At the r2SCAN ΔSCF on r2SCAN+rVV10 geometries level, an O atom (bonded to H and O, and to Hf of the surface) of intact adsorbed H2O2 on aminated monoclinic HfO$_2$(001) (bridging NH$_2$: 3.8 nm⁻², bridging OH: 3.8 nm⁻²) (adsorbate coverage of 0.95 per nm²) (remark: its lab check passed, but had no case like this; the surface is metastable, as it has a lower form; less sure, as electrons probably drifted into a level that the hole pulls down) shows a core-level O 1s binding energy (from the vacuum level of the adsorbate-free surface, calibrated to one measured line) of 538.70 eV, a core-level O 1s binding-energy shift (relative to the substrate's own line) of 3.99 eV and a final-state (screening) part of the O 1s shift (relative to the substrate's own line) of 1.00 eV.
At the PBEsol ΔSCF on r2SCAN+rVV10 geometries level, a surface O atom (bonded to H and Zr, and to Al of the adsorbate; 0.4 Å above the adsorbate-free surface's top heavy atom) beside intact adsorbed AlMe2(OiPr) on hydroxylated monoclinic ZrO2(-111), with 4.5 bridging OH per nm² (coverage 0.75 per nm²) (remark: its lab check passed, but had no case like this; a bond of the surface opens) shows a core-level O 1s binding energy (from the vacuum level of the adsorbate-free surface, calibrated to one measured line) of 536.94 eV and a core-level O 1s binding-energy shift (relative to the substrate's own line) of 2.11 eV.